Computed values

DFT-PBE run on GeIrPtSi (space group Pm, monoclinic) finished: atomic volume = 15.6 Å³/atom
LDA+U run on O8TiVW2 (space group Immm, orthorhombic) (remark: not the ground state) finished: magnetization M = 0.20 μ_B/atom
GW (G₀W₀@PBE) run on cubic BaSnO3 (space group Pm-3m) finished: calculated Eg = 2.20 eV [measured: band gap = 3.1 eV (perovskite)]
PET-OMAD-S+D3(BJ) (machine-learned potential) run on In4SSe3 (space group P-6m2, hexagonal) finished: atomic volume = 26.8 Å³/atom
DFT-PBE run on CaZn5 (space group P6/mmm) finished: formation energy = -0.22 eV atom⁻¹ [measured: formation enthalpy = -138.1 kJ/mol, or -0.2386 eV/atom (ξ)]
rSCAN run on InPN2 (space group P3m1), on the lattice of InBN2 finished: density of states within about 0.2 eV of the Fermi energy = 0.374 states/eV per atom, average vF = 3.438 10⁵ m/s
DFT-PBE run on FePd (iron palladium) (space group C2/m, monoclinic) finished: lowest q = 0 optical phonon frequency ν_opt (minus sign if imaginary) = 93.56 cm-1
PBE+D3(BJ) run on S2Se2TiZr (space group P3m1, trigonal), -1.5% biaxial strain parallel to (0001) finished: lattice constant a = 3.506 Å, lattice parameter c = 11.65 Å, density = 4.836 g/cm^3, average nearest-neighbour interatomic distance = 2.517 Å, shortest Zr–neighbor distance in the first coordination shell = 2.516 Å, longest Zr–neighbour distance in the first coordination sphere = 2.660 Å
rev-vdW-DF2 run on CuSnO2 (space group P4/nmm) finished: atomic volume = 14.7 Å³/atom
DFT-PBEsol run on B33 CuZr finished: formation energy = -0.14 eV atom⁻¹
MS2 run on AlMg (space group R-3m, rhombohedral) finished: density of states within about 0.2 eV of the Fermi energy = 0.419 states/eV per atom, average vF = 11.53 10⁵ m/s
EAM (force field) run on hcp silver finished: Debye temperature ΘD from the average sound velocity = 241.1 K [measured: Ag (phase not stated): Debye temperature = 225 K (limit as T approaches 0 K)]
DFT-HSE06 run on Bi2Se3 (bismuth selenide), ultrathin sheet, both in-plane lattice constants changed by +1% finished: calculated min. direct gap = 1.746 eV
RPBE run on Br2ClNi2P, ultrathin sheet, ΔL/L0 = +3% along the in-plane direction orthogonal to a shortest lattice vector, other dimensions clamped (remark: doubtful) finished: workfunction = 5.71 eV
DFT-PBEsol run on Cd3Pt3Sn2 (space group Pm, monoclinic) finished: formation energy = -0.29 eV atom⁻¹
PBE+U run on Gd3Ni2CuPb12 (space group P-62m) finished: largest on-site spin moment = 7.020 μB
DFT-r2SCAN run on AlIn3N4 (space group Pm, monoclinic) finished: directional harmonic mean hole mass ⟨1/mh*⟩⁻¹ = 0.276 m_e
PET-MAD-S 1.6 (machine-learned potential) run on Ge5Si (space group P3m1, trigonal) finished: lowest q = 0 optical phonon frequency ν_opt (minus sign if imaginary) = 56.73 cm-1
DFT-r2SCAN run on N2OZr2 (space group I4/mmm, tetragonal) finished: calculated Eg = 2.03 eV
PET-OMat-S (machine-learned potential) run on NbZr2O6 (space group P-3m1), +3.6% biaxial strain in the (0001) plane finished: atomic volume = 11.4 Å³/atom
DFT-PBE run on As2Cl2SbV (space group P-6m2, hexagonal) (remark: doubtful) finished: density of states within about 0.2 eV of the Fermi energy = 0.312 states/eV per atom, spin polarization near EF = 23.22 %
PBE+D3(BJ) run on ReSe4W (space group P-6m2, hexagonal) finished: density of states within about 0.2 eV of the Fermi energy = 0.557 states/eV per atom
PET-OMAD-S+D3(BJ) (machine-learned potential) run on GeN4Si2 (space group P21/m, monoclinic), -2% uniaxial deformation along [010] (remark: without LO-TO splitting) finished: highest-frequency Γ mode without LO–TO splitting = 1033 cm-1
DFT-PBEsol run on CaF2-type nickel disilicide finished: bulk modulus B0 = 159 GPa